First-principles data

Within r²SCAN, gallium aluminum arsenide (GaAl2As3) (Imm2, orthorhombic) is found to have an a of 4.014 angstrom, a lattice constant b of 12.04 angstrom, a cell parameter along the c axis of 5.671 angstrom, a ρ of 4.223 g/cm3, an average nearest-neighbour interatomic distance of 2.456 angstrom and a minimum first-shell coordination distance d_min of Al of 2.455 angstrom. zinc mercury tin oxide (ZnHgSn2O6) (R3, rhombohedral) (in the unit cell of ZnHgPb2O6) was studied in QSGW, where its calculated electronic band gap equals 1.99 eV. Within HSE06, Ca3SiO (Imma, orthorhombic) (under biaxial strain of -2% in the (001) plane) is found to have a longest Ca bond length in the first coordination shell of 2.349 angstrom and an ε_zz (z normal to the (001) plane) of 1.008 %. Zn3SSeTe (Imm2, orthorhombic) was studied in PET-OMat-S (machine-learned potential) (remark: without LO-TO splitting), where its ω_max(Γ) equals 266 1/cm. barium strontium sulfide (BaSr3S4) (Cmmm, orthorhombic) was studied in PET-OMat-S+D3(BJ) (machine-learned potential), where its lowest zone-centre optic mode frequency (negative when imaginary) equals 75.86 1/cm, its κ_l,avg (300 K) equals 6.500 W/(m·K) and its mean phonon thermal conductivity κ_ph at 300 K, excluding phonon-isotope scattering equals 6.541 W/(m·K). SnCN2 (P63/mmc) was studied in r²SCAN, where its mean atomic volume equals 16.4 A^3/atom. potassium gallium yttrium oxide (K2GaYO4) (P2/m, monoclinic) was studied in MACE-MPA-0 (machine-learned potential), where its G_VRH equals 35.81 GPa, its Young's modulus E in the Hill approximation equals 93.98 GPa, its ν (Hill average) equals 0.312, its speed of sound (longitudinal, polycrystalline) equals 5.553 km/s, its polycrystalline transverse sound velocity equals 2.902 km/s and its Debye temperature Θ_D from the average sound velocity equals 394.7 K. ScSb2Se2S2Br (C2/m, monoclinic) (uniaxial strain ∥ [010]: +2%) was studied in r²SCAN+D3(BJ), where its longest Se bond length in the first coordination shell equals 2.691 angstrom and its strain averaged over the two transverse directions equals -0.856 %.